{"formula": "the second intermediate in the aqueous cleavage of the Si-P bond of SiH2(OH)-PH2 (a cluster model of phosphorus-doped silicon) by HF with H3O⁺", "case": "3 further explicit waters, etchant at 1 mol/L, its parts already together, associative path; at this point: adduct", "xc": "B3LYP-D4/C-PCM", "silicon–phosphorus separation along the bond to the leaving group [Å]": 2.344, "internuclear separation R(Si–F) of the new bond [Å]": 1.706, "angle subtended at the central atom by the added group and the leaving group [°]": 86}